At the r²SCAN level, ZnBeS2 (I-42d) shows a D_calc of 3.42 g/cm^3, a decomposition energy (negative if stable) of 13 meV per atom and a cohesive energy Ec of 3.88 eV per atom.

According to r²SCAN, MgHf2N3 (Immm) (slab: large) has a H adsorption energy (r2SCAN) of -0.47 eV.

At the r²SCAN level, cupric selenide (P3̄m1) (no spin) shows a heat of formation of -0.2 eV per atom. When CuSe (α, P63/mmc) is measured, the formation enthalpy is -39.5 kJ/mol (298.15 K, direct synthesis calorimetry).

At the r²SCAN level, the (023) surface of Zr3NiN (Cmcm) (no spin) shows a γ_surf of 2.1 J m-2.

At the r2SCAN+rVV10 level, AgCrTe₂ (R3̄m) shows a calculated bandgap of 0.0 eV.

At the GGA-PBEsol level, the (011̄5) surface plane of NaCaTa₂N₄ (R3̄m) shows a γ_surf of 1.2 J m-2.

At the HSE level, CsMg₄As₃ (P4/mmm) shows a calculated minimum direct band gap of 1.94 eV and a calculated Eg^SOC of 1.77 eV.

According to the study of doping limits (r2SCAN+rVV10, against HSE06's band edges), CsGaSe₂-mC16 has a lowest Fermi level attainable by p-type doping, referenced to the VBM of -0.24 eV.

According to the study of doping limits (r2SCAN, against HSE06's band edges), Cu2ZnSnS4 (I-42m) has an n-type doping limit (E_CBM − EF) of 0.39 eV and a lowest Fermi level attainable by p-type doping, referenced to the VBM of 0.18 eV.

At the r2SCAN with independent particles and HSE06's gap, at 589 nm level, ilmenite cadmium metastannate (gap: HSE06, wavelength: 589, thickness: 500) shows an index of refraction at λ = 589 nm (if hν is below the direct bandgap) of 2.04 and a birefringence at 589 nm (if below the direct band gap) of 0.024.

At the r2SCAN+U+rVV10 level, Cu₁₉O₂₀ (P1̄) shows a volume per atom of 10 Å³ per atom.

At the r²SCAN level, Al31VTe18S30 (P1) (remark: the magnetic order is undecided) shows a maximum local magnetic moment of 1.79 Bohr magnetons, a magnetic polarization J of 0.01 T and a lowest energy among non-FM spin configurations, referenced to FM of 0.0 meV per magnetic atom.

According to r2SCAN+U+rVV10, the (11̄0) surface plane of V₂W₂O₁₁ (P1̄) has an ionisation energy of 8.4 eV.

At the r²SCAN level, Ir₂Ga (P2/m) shows a volume per atom of 14 Å³ per atom.

At the r2SCAN+rVV10 level, ZnInAl₂AsSe₄ (P1) shows a modulus of rigidity (G) of 26 GPa and a modulus of elasticity of 64 GPa.

At the r²SCAN level, Zr₁₆N₁₇ (R3̄m) shows a D_calc of 6.84 g/cm^3, a decomposition energy (negative if stable) of 67 meV per atom, a cohesive energy Ec of 7.08 eV per atom and a total DOS at the Fermi energy of 0.18 per eV per atom.

According to r2SCAN+U, Na₃Dy₄Cu₂₄BeO₃₂ (R3) has a heat of formation of -1.4 eV per atom.

At the HSE06+D3 level, TlAl₇P₈S₃₂ (I4̄) shows a calculated bandgap of 3.0 eV.

According to HSE, Au₂TeBr₆ (R3̄) has a calculated minimum direct band gap of 2.33 eV.

According to r²SCAN, Cs₄ZrTiAs₄ (I222) has a modulus of rigidity (G) of 6 GPa and a modulus of elasticity of 15 GPa.

According to r²SCAN, Ca₃Y₂SiS₄ (C2/m) has a net magnetization of 0.0 μ_B/atom.

At the r2SCAN+U+rVV10 level, Cu₅ZnRuV₆O₂₃ (P2₁) shows a net magnetization of 0.2 μ_B/atom.

At the r²SCAN level, the (011̄8) surface plane of HfTi₃C₄ (R3̄m) (remark: on (01−18), with the saddle 0.04 eV below the gas) shows a kinetic barrier to dissociative adsorption of NH₃ gas with the r2SCAN meta-GGA of 0.00 eV.

At the r2SCAN+rVV10 level, Zn₂BeS₃ (Cc) shows a D_calc of 3.73 g/cm^3, a decomposition energy (negative if stable) of 12 meV per atom and a cohesive energy Ec of 3.80 eV per atom.